First-principles data

Within r2SCAN+rVV10, a shorted metal-ferroelectric-metal structure of Pca2_1 Hf₀.₅Zr₀.₅O₂(111) with Ru(0001) as top and bottom electrodes (6 cation planes thick, ordered alloy, hcp Ru strained to fit the film, abrupt single-domain model, polarization counted from cubic fluorite, at the interface that the polarization points away from) (remark: not checked against measurements) is found to have a N_contacts/A for O(film)–Ru(electrode) of 11.0 per nm², a shortest O(film)–Ru(electrode) distance of 1.98 angstrom, an average O(film)–Ru(electrode) contact distance of 2.18 angstrom, a N_contacts/A for Zr(film)–Ru(electrode) of 17.7 per nm², a shortest Zr(film)–Ru(electrode) distance of 2.96 angstrom and an average Zr(film)–Ru(electrode) contact distance of 3.44 angstrom.